DFT results

Q: What does r2SCAN meta-GGA give for Ag<sub>2</sub>CdGeTe<sub>2</sub>S<sub>2</sub> in C2, monoclinic?
A: The modulus of rigidity is 15 GPa and the tensile modulus is 41 GPa.